DFT results

According to r2SCAN+rVV10, Cu and Zn on each other's sites in stannite Cu2ZnSiTe4 (I-42m) (charge: 0) has an energy required to interchange two atoms on nearby lattice sites of 0.16 eV.
At the DFT (r2SCAN) level, Ga and Pd on each other's sites in Ca2Pd2Ga (C2/c) (charge: 0) shows an energy required to interchange two atoms on nearby lattice sites of 0.98 eV.
According to DFT (r2SCAN), F and In on each other's sites in InF3 (R-3c) (charge: 0) (remark: ends as another defect, in which an exchanged atom lies far from the site that it was given) has an energy required to interchange two atoms on nearby lattice sites of 10.46 eV.
At the DFT (r2SCAN) level, Si and Zn on each other's sites in BaZn2Si2O7 (Cmcm, No. 63) (charge: 0) shows an energy required to interchange two atoms on nearby lattice sites of 2.53 eV.
According to DFT (r2SCAN), Al and Si on each other's sites in LaAlSi2 (P-3m1) (charge: 0) has an energy required to interchange two atoms on nearby lattice sites of 1.08 eV.
According to r2SCAN+rVV10, Mo and W on each other's sites in tungsten molybdenum sulfide (W3MoS8) (P-6m2, No. 187) (charge: 0) has an energy required to interchange two atoms on nearby lattice sites of -0.04 eV.
According to r2SCAN+rVV10, Sc and Y on each other's sites in yttrium scandium antimonide (Y3ScSb2) (Ibam, No. 72) (charge: 0) has an energy required to interchange two atoms on nearby lattice sites of -0.11 eV.
At the DFT (r2SCAN) level, Nb and Ta on each other's sites in Li2TaNbO6 (R3) (charge: 0) shows an energy required to interchange two atoms on nearby lattice sites of -0.03 eV.
At the DFT (r2SCAN) level, Au and Sn on each other's sites in Ba-Au-Sn compound BaAuSn3 (I4mm, No. 107) (charge: 0) shows an energy required to interchange two atoms on nearby lattice sites of 0.43 eV.
At the DFT (r2SCAN) level, Ca and Sr on each other's sites in strontium calcium tin oxide (SrCaSn2O6) (Pmn21, No. 31) (charge: 0) shows an energy required to interchange two atoms on nearby lattice sites of 0.06 eV.
According to DFT (r2SCAN), S and V on each other's sites in trivanadium tetrasulfide (C2/m, No. 12) (charge: 0) (remark: ends as another defect, in which an exchanged atom lies far from the site that it was given) has an energy required to interchange two atoms on nearby lattice sites of 6.86 eV.
According to DFT (r2SCAN), Zn and Zr on each other's sites in Zr-Zn compound Zr2Zn (I4/mmm, No. 139) (charge: 0) has an energy required to interchange two atoms on nearby lattice sites of 1.15 eV.
According to DFT (r2SCAN), N and O on each other's sites in baddeleyite-type tantalum oxide nitride (charge: 0) has an energy required to interchange two atoms on nearby lattice sites of 0.71 eV.
According to DFT (r2SCAN), Gd and Nb on each other's sites in fergusonite gadolinium orthoniobate (charge: 0) has an energy required to interchange two atoms on nearby lattice sites of 2.79 eV.
At the DFT (r2SCAN) level, Ir and S on each other's sites in iridium disulphide (Pnma, No. 62) (charge: 0) shows an energy required to interchange two atoms on nearby lattice sites of 4.39 eV.
According to DFT (r2SCAN), Ca and Ga on each other's sites in calcium gallium nitride (CaGaN) (P4/nmm, No. 129) (charge: 0) has an energy required to interchange two atoms on nearby lattice sites of 2.94 eV.